Computed values

1. MoPdPt intermetallic (Pmmn, #59): DFT-r2SCAN unscreened plasma energy of free electrons 5.53 eV, least unscreened plasma energy over polarisations 3.99 eV, sunlight absorbed by an opaque piece 35 %, daylight through a 10 nm film 11 %, width of hyperbolic range 0.00 eV, mean interband ε2 from 800 to 2500 nm 46